Calculated properties

r2SCAN meta-GGA gives a (010) film of Ba3Cl2Sn (≈10-Å-thick layer with the outermost Ba substituted by Pb, indices in the ordered crystal's lattice basis) a DOS near EF (about ±0.2 eV) of 0.286 states/eV per atom.
PET-OMat-S (machine-learned potential) predicts that Ba2S4V in No. 11 has a bulk elastic modulus of 27 GPa.
DFT (PBEsol) gives Cu2LaSi2Y in No. 164 a theoretical band-gap energy of 0.0 eV.
r2SCAN meta-GGA predicts that CoCuPt in No. 107 has a mean atomic volume of 13 Å3/atom.
DFT (PBEsol) gives CoFe6 in No. 148 a DOS near EF (about ±0.2 eV) of 0.871 states/eV per atom, a spin polarization ratio near the Fermi energy of 29.25 %, a GH of 100.3 GPa, a polycrystalline Young's modulus (Hill) of 258.8 GPa, a C11 of 356.4 GPa and a C12 of 140.8 GPa.
DFT-LDA predicts that Lu substituting for Np in NpCuPO in P4/nmm (1 in 8) (remark: doubtful: it includes the strain energy of another functional's geometry) has a ΔE_sub of -1.4 eV.
optB86b-vdW predicts that Se at the S position (Se(S)) in CsS2Yb in No. 194 (1 out of 16) (remark: doubtful: it includes the strain energy of another functional's geometry) has a ΔE_sub of 0.6 eV.
r2SCAN meta-GGA gives Mn8Si in No. 139 a ΔHf of 0.3 eV/atom.
r2SCAN meta-GGA predicts that In at the Si position (In(Si)) in Co2HfSi2 in No. 139 (1 out of 10) has a DOS near EF (about ±0.4 eV) of 0.506 states/eV per atom.
DFT (PBEsol) gives Co2Pt(001) surface in No. 141 (slab thickness = 16.4 Å) a magnetization M of 1.3 μ_B/atom.
DFT (PBEsol) gives Si at the As position (Si(As)) in AsFrK2 in No. 225 (1 out of 8) a theoretical HOMO-LUMO gap of 0.000 eV.
HISS predicts that the (100) surface of CaCo4As2 in P42/mnm (14.4 Å film) has a work function of 4.7 eV.
r2SCAN meta-GGA predicts that AlIrMo4Nb2 in No. 6 has a cell length a of 5.006 Å, a lattice parameter b of 5.018 Å and a cell parameter along the c axis of 5.052 Å.
r2SCAN meta-GGA predicts that Sn at the Cr position (Sn(Cr)) in elpasolite CrF6K2Na (1 out of 4) has a theoretical HOMO-LUMO gap of 0.602 eV.
PET-OMat-S (machine-learned potential) gives As5Cd6K3PRb3 in No. 157 a mean atomic volume of 32 Å3/atom.
WC gives Sb at the Cu position (Sb(Cu)) in 2H delafossite AlCuO2 (1 out of 8) (remark: doubtful) a total magnetic moment per cell of 0.000 μ_B.
DFT-LDA predicts that Pt3Zn2(110) surface in No. 123 (slab thickness = 7.9 Å) has a work function of 5.1 eV.
r2SCAN meta-GGA gives Al2ScSi in No. 119 a DOS near EF (about ±0.4 eV) of 0.344 states/eV per atom.
DFT (PBEsol) predicts that Co4NiPt in No. 25 has a ΔHf of 0.0 eV/atom.
DFT-LDA predicts that a neutral In-on-Ga antisite in InGaS2 in P63mc (32-atom cell, from the pure elements) (remark: doubtful: it includes the strain energy of another functional's geometry) has a ΔEf of 0.1 eV.
MACE-MPA-0 (machine-learned potential) predicts that Mn at the Co position (Mn(Co)) (6-fold site) in Co2In4Sc3 in No. 174 (1 out of 6) has a ΔE_sub of 0.4 eV.
MACE-MPA-0 (machine-learned potential) gives Br2O4PbSn2Te in No. 38 a mean atomic volume of 21 Å3/atom.
WC gives the (101) surface of NbW3Mo2 in P4/mmm (12.0 Å film) a theoretical band-gap energy of 0.0 eV.
SevenNet-0 (machine-learned potential) predicts that MgZn2F6 in P-31m has a minimum optical phonon frequency ω_min at the Γ point (imaginary modes negative) of 77.66 cm-1.